First-principles data

* zinc-blende GeSi, substitutional lithium impurity at the silicon site (Li_Si): HSE06 hybrid DFT (remark: may be too deep; unreliable, as a larger cell changes the relaxation energy greatly) relaxation energy (hole capture at charge -2) 0.15 eV, mean phonon energy (hole capture at charge -2) 32 meV
* initially bare amorphous HfO2, then modified (added HBr: 0.8 per nm²), recoil ejection of OH from the surface, kick along the outward normal to the group OH as a whole, which has 2 O-Hf bonds to the surface and whose O lies 1.17 Å below the highest atom, 1.19 nm² cell at 0 K, one trajectory after a recoil of 8.44 eV: r²SCAN molecular dynamics (remark: a learned potential made the glass) kinetic energy of the OH along the normal (at 5.62 fs) 7.38 eV, kinetic energy of the OH along the normal (at 11.84 fs) 5.54 eV, kinetic energy of the OH along the normal (at 17.74 fs) 4.12 eV, kinetic energy of the OH along the normal (at 25.74 fs) 2.83 eV, kinetic energy of the OH along the normal (at 36.02 fs) 1.81 eV, kinetic energy of the OH along the normal (at 47.8 fs) 1.24 eV
* α-cristobalite SiO2(101) with 4.9 single silanols per nm², reaction O-H* + Ta(NtBu)(NMe2)3 → O-Ta(NtBu)(NMe2)2* + HNMe2 (first ligand exchange), 1.63 nm² cell: r²SCAN+rVV10 (remark: this method missed its lab check on barriers; a barrierless path may exist; a lower path may exist) activation barrier (from the adsorbed state) 0.09 eV, transition-state energy (relative to the separated reactants) -1.10 eV, reverse barrier (from the adsorbed products) 1.34 eV, overall barrier (largest rise from any state to a later one, desorption included) 1.00 eV
* a-InZnO (In:Zn = 1:1), O atom (neighbours Zn at 1.95 Å (which has 4 O), Zn at 1.96 Å (4 O), In at 2.10 Å (3 O), In at 2.51 Å (5 O); 2.86 Å from the defect) at an O vacancy (charge 0; the missing O was bonded to 1 In and 2 Zn; nearest metals In at 1.2 Å, Zn at 1.8 Å, Zn at 1.8 Å, In at 3.4 Å and Zn at 3.5 Å): r²SCAN with a full core hole (remark: such values missed their lab check; a learned potential made the glass) shift of the onset of the O K-edge absorption (relative to the same atom without the defect) 0.30 eV, shift of the centroid of the O K-edge absorption (relative to the same atom without the defect) -0.15 eV
* (0001)-cut slab of B4 (wurtzite, P63mc) GaN with 3 cationic layers and vacuum on both sides, 2×2 cell, with 3 × (OH⁻ added on the positive face and H⁺ added on the negative face) per 35 Å² cell: r²SCAN+rVV10 (remark: the same calculation in HSE06 missed its lab check; sensitive to the arrangement of H; the k-mesh can miss a band edge) ionisation energy (from the bulk band edge, polarization's positive face) 4.95 eV
* initially bare rutile GeO2(110), after replacing 1.9 O per nm² by S, 1.07 nm² cell: HSE06//r²SCAN+rVV10 (remark: sensitive to the slab's thickness) shift of the vacuum level from the unmodified surface (against the potential deep in the slab) -0.04 eV
* a bilayer of α-In2Se3-type Al2Te3 (fourfold side down) midway between AbBcA BaAcB and AbBcA CbBaC stacking, sites lettered from the bottom, anions in capitals: DFT-LDA (remark: not checked against measurements; rough, as the gap is nearly or fully closed) energy relative to AbBcA BaAcB stacking 21.48 meV per unit cell, interlayer spacing between the facing atomic planes 3.462 Å, electrostatic potential step (vacuum above minus below) -2061.3 mV
* amorphous InGaZnO_x (In/Ga/Zn molar ratio 3/2/1), In atom (bonded to 5 O; 2.51 Å from the defect) at interstitial H (charge +1; as a hydroxyl; nearest metals In at 2.3 Å, In at 2.5 Å, In at 2.6 Å, Zn at 2.7 Å and In at 2.8 Å): r2SCAN meta-GGA (remark: not checked against measurements; a learned potential made the glass; without the cell's charged background, about 0.2 eV higher per unit of positive charge; with the core hole its sign may differ) initial-state In 1s binding-energy shift (relative to its element's mean in the defect-free film) 0.26 eV, initial-state In 1s binding-energy shift (relative to the same atom without the defect) 0.29 eV
* a-InZnO (In:Zn = 5:1), O atom (bonded to 4 In at 2.10 to 2.27 Å), defect-free, quenched sample 4: LAK on r²SCAN geometries (remark: such values missed their lab check; a learned potential made the glass) quadrupole coupling C_Q of ¹⁷O 2.29 MHz
* zinc-blende BN, aluminum interstitial (Al_i), charge +1, no free-carrier scattering, 1e20 defects/cm³: HSE06 (partly with r²SCAN force constants) + T-matrix and Boltzmann transport (remark: the same calculation in r2SCAN missed its lab check on dopants that give free carriers; the defect's scattering is probably a little low; from a small supercell, whose images affect the defect strongly) mean phonon-defect scattering rate (3 THz) 4.2 ns⁻¹, mean phonon-defect scattering rate (4 THz) 22 ns⁻¹, mean phonon-defect scattering rate (6 THz) 500 ns⁻¹, mean phonon-defect scattering rate (8 THz) 310 ns⁻¹, mean phonon-defect scattering rate (12 THz) 330 ns⁻¹, mean phonon-defect scattering rate (16 THz) 240 ns⁻¹
* amorphous In-Zn oxide (In:Zn = 2:1), O atom (bonded to 3 In and 1 Zn; 2.71 Å from the defect) at interstitial H (charge +1; as a hydroxyl; nearest metals Zn at 2.4 Å, Zn at 2.5 Å, Zn at 2.5 Å, In at 2.8 Å and Zn at 2.9 Å): HSE06 on r²SCAN geometries (remark: such values missed their lab check; a learned potential made the glass) quadrupole coupling C_Q of ¹⁷O 3.07 MHz
* dissociation of adsorbed Mo(NH3)I2 into adsorbed Mo(NH3)I and I on Mo/N-terminated β-Mo2N(001): rev-vdW-DF2 (remark: this method puts whole depositions too far uphill) reaction energy (each species adsorbed separately) -0.28 eV